Calculated properties

- zinc-blende InP [F-43m], C on In's site: r2SCAN+rVV10 with HSE06 band edges (remark: this method missed its lab check) transition level above valence band (+1/0) 0.88 eV, transition level below conduction band (+1/0) 0.54 eV, transition level above valence band (0/-1) 1.25 eV, transition level below conduction band (0/-1) 0.17 eV; vs experimental value: InP (F-43m): defect level above the valence band = 41.3 meV (for C, acceptor), defect level above the valence band = 0.041 eV (for C, acceptor)
- A-La2O3, Sc incorporated on the La sublattice (ScLa), lowest-energy configuration for each charge state: DD-r2SCAN (remark: not checked against measurements) transition level above valence band (0/-1) 5.42 eV, pressure coefficient of the transition level's height above the valence band (0/-1) 12 meV/GPa, pressure coefficient of the transition level's depth below the conduction band (0/-1) -9 meV/GPa
- monoclinic HfO2 [P2_1/c, monoclinic], P incorporated on the O sublattice (PO), O site, CN = 3 (Hf), d_avg = 2.08 Å, M = 0 μB (q = +7), 1 μB (q = +6): DFT-r2SCAN (remark: it has rearranged away from the named sites; one charge is never the lowest (negative U); an unsure charge correction; this method missed its lab check) transition level above valence band (+7/+6) 2.03 eV, transition level below conduction band (+7/+6) 2.56 eV
- monoclinic ZrO2 [P21/c], P on O's site, on the 4e site with 3 Zr + 1 O neighbours at a mean 2.21 Å: r2SCAN with HSE06 band edges (remark: an unsure finite-size correction; the host's gap may be too narrow; this method missed its lab check) transition level above valence band (+5/+3) 2.58 eV, transition level below conduction band (+5/+3) 2.62 eV
- O interstitial in an amorphous Ga-Zn mixed oxide (Ga:Zn = 1:1 by moles of metal), at a site where it rests at charge 0 as a peroxide ion, with O bonded to Ga at 1.94 Å, Zn at 2.05 Å, Zn at 2.06 Å, and O bonded to Zn at 1.95 Å, Zn at 2.33 Å, Zn at 2.41 Å: DFT-r2SCAN (remark: a learned potential made the glass; not checked against measurements, and a related check on crystals missed; one site in one model) transition level above valence band (0/-2) 0.27 eV
- c-Si, interstitial Na atom (Na_i): HSE06 + a hydrogenic model with r2SCAN's band mass (remark: a lower state may be missing; this method missed its lab check) transition level above valence band (+1/0) 1.11 eV, transition level below conduction band (+1/0) 0.03 eV; vs experimental value: Si (Fd-3m): defect level below the conduction band = 0.032 eV (for Na, donor, interstitial, implanted, annealed 670 C)
- molybdenite (MoS2) [P6_3/mmc, hexagonal], Al incorporated on the Mo sublattice (AlMo): DFT-HSE06 (remark: a lower state may be missing; not checked against measurements) transition level above valence band (-1/-2) 0.89 eV, transition level below conduction band (-1/-2) 0.56 eV
- 4H-SiC [P6_3mc, hexagonal], interstitial Pt atom (Pt_i), total spin moment of 1 μB in the +1 charge state and 0 μB in the 0 charge state: HISS (remark: this method missed its lab check) transition level above valence band (+1/0) 1.37 eV, transition level below conduction band (+1/0) 2.31 eV
- vacancy of S beside a vacancy of S in the same plane in free-standing monolayer MoSSe (Janus 2H): dielectric-dependent range-separated hybrid r2SCAN (remark: such values missed their lab check) transition level above valence band (-1/-2) 2.73 eV, transition level below conduction band (-1/-2) -0.14 eV, transition level relative to the vacuum level (-1/-2) -3.60 eV
- corundum-type Ga2O3, interstitial As atom (As_i): HSE06 + a hydrogenic model with r2SCAN's band mass (remark: a lower state may be missing; the host's gap may be too narrow; this method missed its lab check) transition level above valence band (+1/0) 4.62 eV, transition level below conduction band (+1/0) 0.02 eV
- N on O's site in amorphous InGaZnO4 of low density (4.75 g/cm³), at an O site originally bonded to Ga at 1.82 Å, In at 2.15 Å, In at 2.16 Å: DFT-HSE06 (remark: a learned potential made the glass; not checked against measurements, and a related check on crystals missed; one site in one model) transition level above valence band (+1/-1) 1.37 eV
- In-site Be in free-standing InSe single layer: r2SCAN+rVV10 with spin–orbit coupling (remark: such values missed their lab check) transition level above valence band (+1/0) 0.67 eV, transition level below conduction band (+1/0) 1.38 eV, transition level relative to the vacuum level (+1/0) -5.57 eV, transition level above valence band (0/-1) 1.01 eV, transition level below conduction band (0/-1) 1.04 eV, transition level relative to the vacuum level (0/-1) -5.23 eV